Al(CH₃CH(CH₂)CH₃)Cl₂ adsorbed on Al/Sc-terminated Al₃Sc(111) by detailed balance with unit sticking on optB88-vdW//rev-vdW-DF2 (remark: the same calculation in rev-vdW-DF2 missed its lab check on binding energies) => base-10 logarithm of the desorption rate constant in s⁻¹ at 200 °C -2.6, base-10 logarithm of the desorption rate constant in s⁻¹ at 300 °C 0.9, base-10 logarithm of the desorption rate constant in s⁻¹ at 400 °C 3.4
an isolated pair of neutral He and Al atoms, lowest electronic state found, spin-unrestricted by scalar-relativistic LDA (remark: unlike r2SCAN's) => net unpaired electron count at an internuclear distance of 0.4 Å 1
Si₂H₆* → 2 SiH₃* on O-precovered Mo(110) (10.7 O/nm²), lateral cell area: 1.12 nm² by rev-vdW-DF2 (remark: this method missed its lab check on clean surfaces' barriers; the layer rearranges into a higher form than its reference, and a lower one may exist; an adsorbate has partly split; an adsorbed state may be short-lived; it may split as it lands; the layer has a lower arrangement that the search missed) => intrinsic activation energy of the surface step, from the adsorbed reactant 0.58 eV
Mo(CH3C(CH2)(CH3)N)((CH3)3CN) adsorbed on Si-terminated Mo3Si(110) by rev-vdW-DF2 (remark: this method missed its lab check) => formation energy relative to Mo(s), CH₄(g), NH₃(g) and H₂(g) 4.71 eV
amorphous In-Ga-Zn oxide (In:Ga:Zn = 1:1:4), O atom (neighbours Zn at 1.95 Å (which has 4 O), Zn at 1.96 Å (5 O), In at 2.13 Å (5 O); 2.34 Å from the defect) at interstitial H (charge -1; as H on metal; nearest metals Zn at 1.7 Å, Zn at 1.8 Å, Zn at 2.2 Å, Zn at 2.7 Å and Zn at 2.9 Å) by LAK on r2SCAN geometries (remark: such values missed their lab check; a learned potential made the glass; usually not the lowest form at this charge) => C_Q(¹⁷O) 2.36 MHz, quadrupolar asymmetry parameter η_Q 0.47
gas-phase ion-pair formation e⁻ + AsH(tBu) → As(tBu)⁺ (rearranged) + H⁻ + e⁻ by PBE0-D3(BJ)//ωB97X-D3(BJ) (remark: not checked against measurements) => thermochemical threshold at 0 K 9.99 eV
amorphous WO₃ surface (4.1 OH nm⁻²) representing the native oxide on W compared with the amorphous HfO₂ surface (6.7 OH nm⁻²), initial uptake of MoO2Cl2 after the inhibitor (dimethylamino)trimethylsilane (100 Pa; a layer with a one-molecule gap in each cell wherever it stays), 10 Pa precursor partial pressure by transition-state theory on optB88-vdW//r2SCAN+rVV10 (no better than guessing on published processes) (remark: r2SCAN+rVV10 missed its lab check on sticking probabilities; first steps on ideal surfaces, not a film's selectivity; one patch of a glass that a learned potential made; this approach missed its lab check on selectivity; uptake on oxidised W may be too low) => log10(rate on oxidised W / rate on HfO₂) at 250 °C -10.6
direct dissociation of SiC* to adsorbed C and adsorbed Si over Rh(211) by RPBE//rev-vdW-DF2 => intrinsic activation energy of the surface step, from the adsorbed reactant 0.49 eV
sapphire (Al₂O₃), lead replacing aluminum, net charge -1 e by r2SCAN => 3-atom average of the O net atomic charge (Bader) at 2.2 Å from the defect center -1.60 e, 3-atom average of the O net atomic charge (Bader) at 2.5 Å from the defect center -1.62 e, 4-atom average of the Al net atomic charge (Bader) at 3.0 Å from the defect center 2.51 e, 3-atom average of the O net atomic charge (Bader) at 3.0 Å from the defect center -1.68 e, 2-atom average of the Al net atomic charge (Bader) at 3.1 Å from the defect center 2.51 e, 2-atom average of the O net atomic charge (Bader) at 4.3 Å from the defect center -1.66 e
H-Si(111) surface with each top Si atom singly terminated, etch step (*Si)GeBr3 + HCl(g) → *SiH + GeBr3Cl(g) (HCl breaking the last Ge-Si back bond), 1.15 nm² slab model by r2SCAN+rVV10 => zero-point vibrational energy (ZPVE) correction to the barrier height from the adsorbed state -0.09 eV, zero-point energy difference, transition state minus isolated reactants -0.06 eV, ΔZPE for reactant adsorption 0.03 eV, ΔE_ZPE (separated reactants → separated products) 0.05 eV
α-cristobalite SiO₂(101) surface with a single-silanol density of 4.9 nm⁻², reaction O-Si(SiCl3)Cl2* + H → O-Si(SiCl3)Cl* + HCl (ligand's removal by a hydrogen atom; following O-H* + Si2Cl6 → O-Si(SiCl3)Cl2* + HCl; the grafted Si is bonded to one O of the surface; SiCl3 = trichlorosilyl), lateral cell area of 1.63 nm² by r2SCAN+rVV10 => Bader atomic charge Q(Si) of the reacting atom in the transition-state structure 2.06 e, Bader atomic charge Q(Cl) of the reacting atom in the transition-state structure -0.52 e, Bader atomic charge Q(H) of the reacting atom in the transition-state structure 0.11 e
amorphous SiOCN with 11% H (modelled as Si40O40N18C10H14), reaction Si-N + H2O → Si-OH + H-N of one molecule with one Si-N bond, at one 1.76 Å bond picked as typical, with the attacked Si bonded to 2 O and 2 N, and the leaving N to 3 Si at angles of 119° and 124° to the bond, in the product by r2SCAN+rVV10 (remark: the glass is a bond-switching model) => q_Bader(attacked Si) 3.19 e, Bader charge on the leaving N atom -1.99 e, Bader charge on the O atom of the molecule -1.48 e, QTAIM charge of the transferred H atom 0.47 e
amorphous Hf₂Si₂O₅N₂ network, reaction Si-N + HF → Si-F + H-N of one molecule with one Si-N bond, one 1.69 Å Si-N bond singled out for a low TS, attacked Si center bearing 3 O and 1 N, outgoing N attached to 1 Si and 3 Hf with its other bonds 95°, 97° and 138° from the one that breaks by rev-vdW-DF2 on r2SCAN+rVV10 geometries (remark: the same calculation in r2SCAN+rVV10 missed its lab check on reaction energies; a learned potential made the glass; other bonds change too; the search is unsure in glasses with a metal; the molecule falls apart with no barrier; the attacked bond doesn't fully break) => net reaction energy E_rxn (reference: molecule in vacuum and empty glass matrix, negative values favorable) -0.93 eV
Cl_O in amorphous In-Ga-Zn-O (In:Ga:Zn = 1:3:6), O site, originally CN = 3 with r(O–Ga) = 1.82, 1.83 Å and r(O–Zn) = 1.98 Å, E_C − E_F = 0, w.r.t. ½Cl₂ and ½O₂ by HSE06 (remark: a learned potential made the glass; not checked against measurements; one site in one model) => defect formation energy, q = +1 3.09 eV
H_i in a-In-Ga-Zn-O (In:Ga:Zn = 2:3:1), mean of the samples by DD-PBE0 (remark: a learned potential made the glass; the activation energy is too high, to judge by measurements) => activation energy for long-range migration out of the deepest trap site, charge +1 1.44 eV
amorphous AlN network, reaction Al-N + H2O → Al-OH + H-N of one molecule with one Al-N bond, at one 2.04 Å bond chosen for a low-lying TS, where the attacked Al has 4 N neighbors and the leaving N has 4 Al, at 87°, 114° and 116° to the bond by transition-state theory on r2SCAN+rVV10 (remark: not checked against measurements; a learned potential made the glass; may be several orders of magnitude too high; the search is unsure in glasses with a metal; no tunnelling or back reaction) => base-10 logarithm of the unimolecular rate constant in s⁻¹ for reaction of the pre-reactive complex at 25 °C 10.9, log₁₀ k_eff (effective rate per bond in s⁻¹, equilibrium with 1 bar gas, 25 °C) 0.5
Pca2₁ Hf₀.₅Zr₀.₅O₂ with 6.25% Ba on cation sites, compensated by vacancies on 3.12% of O sites, biaxially strained (+2%) (111) film, one Hf₁₅Zr₁₅Ba₂O₆₂ special quasi-random supercell, monodomain state, direction 1 the long axis and direction 3 the polar axis, with P measured from fluorite by LDA (remark: not checked against measurements; the polar phase is strongly distorted) => C11 309 GPa, C22 341 GPa, C33 348 GPa, C23 103 GPa, C13 94 GPa, C12 106 GPa
I adlayer on CsCl-type RuSi (110) with a mixed Ru–Si termination, lateral cell area: 0.97 nm² by r2SCAN+rVV10//rev-vdW-DF2 (remark: not checked against measurements) => mean reaction energy per adsorbate for forming the adlayer from I2(g), at 1.0 nm⁻² -1.74 eV, mean reaction energy per adsorbate for forming the adlayer from I2(g), at 2.1 nm⁻² -1.76 eV, mean reaction energy per adsorbate for forming the adlayer from I2(g), at 3.1 nm⁻² -1.77 eV, mean reaction energy per adsorbate for forming the adlayer from I2(g), at 4.1 nm⁻² -1.80 eV, mean reaction energy per adsorbate for forming the adlayer from I2(g), at 5.1 nm⁻² -1.60 eV, mean reaction energy per adsorbate for forming the adlayer from I2(g), at 6.2 nm⁻² -1.48 eV
fcc Cu(111) / D022 Al3Ti(112) junction, bottom-to-top order, 15:3 surface-cell match, maximum strain 2.2%, 11° twist between close-packed rows of successive crystals by PBEsol + Landauer transport (remark: the same calculation in r2SCAN missed its lab check on sharp joins of pure metals; an idealized interface) => specific resistance 1.35 fΩ m², mean electron reflectivity seen from the lower Cu 67.8 %, mean reflection probability, electrons incident from upper Al₃Ti 29.0 %, area-normalized Landauer conductance 0.3597 ×10¹⁵ S/m²
pristine free-standing h-BN monolayer with one N atom on its surface by HSE06-D3(BJ) on r2SCAN+rVV10 geometries (remark: r2SCAN+rVV10 missed the one such barrier measured; bonds of the sheet break open; changing places with one of the sheet's atoms may be far easier; changing places with one of the sheet's atoms is probably far easier; partly strain, at r2SCAN+rVV10's lattice constant) => E(TS) − E(sheet) − E(free atom) for passage through the sheet 2.42 eV, energy relative to ½ N2 (at the transition state for passing through) 7.29 eV
Ti–Xe pair (neutral atoms, isolated), sign convention: + for a positive Xe end, state: lowest found by scalar-relativistic r2SCAN => μ(R = 1.2 Å) 0.39 D, μ(R = 1.3 Å) -0.26 D, μ(R = 1.4 Å) -1.03 D, μ(R = 1.5 Å) -1.03 D, μ(R = 1.6 Å) -0.75 D, μ(R = 1.8 Å) -0.07 D
N–Al pair (neutral atoms, isolated), lowest state found, impact parameter b = 0, vs. E_cm by scalar-relativistic LDA (remark: not checked against measurements) => distance of closest approach at 1 eV 1.301 angstrom, distance of closest approach at 3 eV 1.244 angstrom, distance of closest approach at 10 eV 1.120 angstrom, distance of closest approach at 30 eV 0.934 angstrom, distance of closest approach at 100 eV 0.669 angstrom, distance of closest approach at 300 eV 0.4707 angstrom
monoanion [CrOF₄(OH)]⁻ in water solution, geometry: octahedral, multiplicity: 1 by B3LYP-D4/C-PCM with no outer waters => O–H bond length of the H with the most positive partial charge 0.981 angstrom, vibrational zero-point energy 67.0 kJ/mol, chromium coordination number (CN) 6
I substitutional at the Se site of freestanding single-layer 2H-WSe₂ by r2SCAN+rVV10 with spin–orbit coupling (remark: such values missed their lab check) => (+/0) thermodynamic transition level above the valence band edge 0.83 eV, (+/0) thermodynamic transition level below the conduction band edge 0.58 eV, position of the +1/0 defect transition level relative to E_vac -4.26 eV, (0/-) thermodynamic transition level above the valence band edge 1.62 eV, (0/-) thermodynamic transition level below the conduction band edge -0.20 eV, position of the 0/-1 defect transition level relative to E_vac -3.47 eV
monoclinic ZrO₂ (P2₁/c, No. 14), zirconium monovacancy, charge -1, spin 1/2, about C1 symmetry, nucleus: Zr with 7 O at 2.06 to 2.28 Å, 5.8 Å from the atom with the most spin by PBEsol on HSE06 geometries (remark: the state is in doubt; the isotropic part is numerically unsure by about 3 MHz; the isotropic part lacks core polarization) => isotropic component of the ⁹¹Zr hyperfine tensor -1.27 MHz
amorphous ternary oxide containing indium and zinc in a mole ratio of 1 to 2, Zn atom (bonded to 4 O; 3.24 Å from the defect) at interstitial H (charge -1; as H on metal; nearest metals In at 1.9 Å, In at 1.9 Å, In at 3.1 Å, Zn at 3.1 Å and Zn at 3.2 Å) by HSE06 on r2SCAN geometries (remark: such values missed their lab check; a learned potential made the glass; usually not the lowest form at this charge) => C_Q (e²qQ/h) of ⁶⁷Zn -19.5 MHz
a-In–Ga–Zn–O with cation ratio In:Ga:Zn = 5:1:3, O atom (bonded to 2 In, 1 Ga and 1 Zn at 1.86 to 2.54 Å), pristine structure from quench run 3 by HSE06 on r2SCAN geometries (remark: such values missed their lab check; a learned potential made the glass) => C_Q(¹⁷O) 3.23 MHz
•C≡Si_3 centre near the polar-face 4H-SiC/SiO₂ interface, 0.8 Å into the 4H-SiC from interface 2, the C face, (000-1), of 4H-SiC against SiO2, total charge 0, reaction: C-H + H2O → C-OH + H2 by HSE06 (remark: one path at one site in one model; an end point may not be fully relaxed; the path dips below its end; not checked against measurements) => energy of the reaction end point, taking the isolated charge-neutral passivated site plus H₂O(g) as zero 3.47 eV
SnO₂ (rutile, P4₂/mnm, clean (110) surface), ligand transfer O* + SOCl2 → O-SOCl* + Cl*, which hands Cl to a top Sn atom (originally bonded to 5 O), A = 1.29 nm² per surface cell by RPBE//r2SCAN+rVV10 (remark: not checked against measurements; a barrierless path may exist; a lower path may exist; sensitive to the slab's thickness) => activation energy E_a, referenced to the adsorbed state 0.13 eV, energy of the transition state relative to the isolated reactants 0.13 eV, reverse activation energy 1.29 eV
adlayer of Cp on Si-terminated hexagonal MoSi2(10-11), lateral cell area: 1.07 nm² by RPBE//rev-vdW-DF2 (remark: not checked against measurements; the surface itself rearranges) => average formation energy per adsorbed species at 4.7 per square nanometre, relative to CH₄ and H₂ in the gas phase 7.61 eV
gas-phase reaction GeMe(OMe)3 → Ge(OMe)3 + Me by a collision-limit estimate on ωB97M-V//PBE0-D3(BJ) (remark: not checked against measurements) => upper bound on log10(k∞/s⁻¹) at 200 °C -19.2, upper bound on log10(k∞/s⁻¹) at 300 °C -12.7, upper bound on log10(k∞/s⁻¹) at 400 °C -8.1
4H-SiC (P63mc) with N on 1.56% of the Si sites (7.6×10²⁰ cm⁻³), periodic array of neutral dopants, site beside 4 C (quasi-cubic), at the undoped r2SCAN lattice, site symmetry m, no spin-orbit coupling by r2SCAN (remark: not checked against measurements; another form is close in energy, and other methods may prefer it) => calculated mean energy of the second-lowest minority-spin impurity band in the gap (above the valence band edge) 1.99 eV, calculated bottom of the second-lowest minority-spin impurity band in the gap (above the valence band edge) 1.74 eV, calculated top of the second-lowest minority-spin impurity band in the gap (above the valence band edge) 2.11 eV, filling of the second-lowest minority-spin impurity band in the gap 0.0 %, share on N of the second-lowest minority-spin impurity band in the gap 26 %, projected weight on the nitrogen dopant's neighbours of the second-lowest minority-spin impurity band in the band gap 31 %